First-principles data

## La2FeCoSi2 (P-4m2)
r²SCAN results
electronic density of states near the Fermi level (within about 0.2 eV): 0.498 states/eV per atom

## ordered TiSi$_{0.5}$Ge$_{0.5}$ (Pmmm), -1% isotropic strain within the (001) plane
TPSS results
electronic density of states near the Fermi level (within about 0.2 eV): 0.577 states/eV per atom

## MoTaSe$_{2}$Te$_{2}$ (P$\bar{6}$m2)
DFT-LDA results
electronic density of states near the Fermi level (within about 0.2 eV): 0.569 states/eV per atom

## NiPdSi$_{2}$ (P2$_{1}$/m), +1.5% isotropic strain within the (001) plane
GGA-PBEsol results
electronic density of states near the Fermi level (within about 0.2 eV): 0.293 states/eV per atom
energy relative to the unstrained structure: 4.514 meV atom⁻¹
average in-plane stress (tensile positive): 3.688 GPa

## GaCuSe$_{2}$ (P3m1)
DFT-LDA results
electronic density of states near the Fermi level (within about 0.2 eV): 0.207 states/eV per atom
mean Fermi speed: 2.476 10⁵ m/s

## TiVC2 (P4/mmm)
GGA-PBE results
electronic density of states near the Fermi level (within about 0.2 eV): 0.434 states/eV per atom
mean Fermi speed: 4.238 10⁵ m/s
ħω_p (directional average): 4.955 eV
ħω_p,ab: 4.637 eV
Drude plasma frequency for light polarized along c: 5.536 eV
direction-averaged resistivity scaling figure of merit (ρ$_{0λ}$): 9.427 10⁻¹⁶ Ω m²

## NbZrHf$_{2}$N$_{4}$ (Pmm2)
GGA-PBE results
electronic density of states near the Fermi level (within about 0.2 eV): 0.328 states/eV per atom

## Al$_{2}$GaSr$_{2}$Ge (Pmm2), +1.5% isotropic strain within the (100) plane
GGA-PBEsol results
electronic density of states near the Fermi level (within about 0.2 eV): 0.358 states/eV per atom
energy relative to the unstrained structure: 3.163 meV atom⁻¹
average in-plane stress (tensile positive): 1.430 GPa

## fluorite-type LuH$_{2}$, under biaxial strain of -3% in the (001) plane, other dimensions fixed
r²SCAN results
electronic density of states near the Fermi level (within about 0.2 eV): 0.175 states/eV per atom
mean Fermi speed: 7.812 10⁵ m/s
energy relative to the unstrained structure: 15.56 meV atom⁻¹
average in-plane stress (tensile positive): -7.356 GPa

## Ni$_{2}$Ge (P6$_{3}$/mmc), 3 GPa
PBE+SOC results
electronic density of states near the Fermi level (within about 0.2 eV): 0.589 states/eV per atom

## ScFeLa$_{2}$O$_{6}$ (P4/mmm), 20 GPa
r²SCAN results
electronic density of states near the Fermi level (within about 0.2 eV): 0.316 states/eV per atom
spin polarization near E$_{F}$: -78.49 %
largest local magnetic moment (spin contribution): 2.027 μ_B

## ordered Hf$_{0.25}$Ti$_{0.75}$ (Imm2), uniaxially strained by -1.2% along [100]
r²SCAN results
electronic density of states near the Fermi level (within about 0.2 eV): 0.874 states/eV per atom
mean Fermi speed: 3.109 10⁵ m/s

## CoAu3 (Pm-3m)
r²SCAN results
remark: not the ground state
electronic density of states near the Fermi level (within about 0.2 eV): 0.378 states/eV per atom
mean Fermi speed: 7.560 10⁵ m/s
spin polarization near E$_{F}$: -15.90 %
largest local magnetic moment (spin contribution): 2.005 μ_B

## Pt (Im$\bar{3}$m)
GGA-PBEsol results
electronic density of states near the Fermi level (within about 0.2 eV): 0.968 states/eV per atom
energy relative to fcc: 121.4 meV atom⁻¹

## Pt$_{7}$Cu (Fm$\bar{3}$m), ε = +1% along [110], all other strain components zero
GGA-PBEsol results
electronic density of states near the Fermi level (within about 0.2 eV): 1.222 states/eV per atom
energy relative to the unstrained structure: 1.733 meV atom⁻¹
uniaxial normal stress (compression negative): 3.737 GPa

## PtHfSi$_{2}$ (Pmc2$_{1}$), -1.2% isotropic strain within the (010) plane
PBE+SOC results
electronic density of states near the Fermi level (within about 0.2 eV): 0.490 states/eV per atom

## HfCoGe2Si2 (R3m), -3% biaxial strain in the (11-20) plane
r²SCAN results
electronic density of states near the Fermi level (within about 0.2 eV): 0.250 states/eV per atom

## NbRuPb$_{2}$O$_{6}$ (P4/mmm), +1% isotropic strain within the (001) plane
GGA-PBE results
electronic density of states near the Fermi level (within about 0.2 eV): 0.294 states/eV per atom
spin polarization near E$_{F}$: -52.72 %
largest local magnetic moment (spin contribution): 0.835 μ_B
energy relative to the unstrained structure: 2.587 meV atom⁻¹
average in-plane stress (tensile positive): 3.403 GPa

## SnSi$_{2}$CGe$_{2}$ (Imm2), +1% isotropic strain within the (001) plane
GGA-PBEsol results
remark: doubtful: the k-mesh, or the interpolation on it, may be too coarse
electronic density of states near the Fermi level (within about 0.2 eV): 0.229 states/eV per atom

## IrNiSi2 (Pmn21), +1.5% shear strain between [100] and [001]
MS2 results
electronic density of states near the Fermi level (within about 0.2 eV): 0.160 states/eV per atom

## PtNiSi2 (Pmn21), -1.6% biaxial strain in the (001) plane
DFT-LDA results
electronic density of states near the Fermi level (within about 0.2 eV): 0.295 states/eV per atom
energy relative to the unstrained structure: 6.789 meV atom⁻¹
average in-plane stress (tensile positive): -4.967 GPa

## CoPt$_{3}$GeSi$_{3}$ (Pm)
revTPSS results
electronic density of states near the Fermi level (within about 0.2 eV): 0.286 states/eV per atom

## Si$_{4}$C$_{3}$Ge (R3m)
DFT-LDA results
electronic density of states near the Fermi level (within about 0.2 eV): 0.229 states/eV per atom

## BiZnPd$_{2}$ (Fm$\bar{3}$m)
GGA-PBE results
electronic density of states near the Fermi level (within about 0.2 eV): 0.300 states/eV per atom
mean Fermi speed: 7.613 10⁵ m/s
second-order elastic constant C$_{11}$: 119.8 GPa
second-order elastic constant C$_{12}$: 94.38 GPa
second-order elastic constant C$_{44}$: -5.30 GPa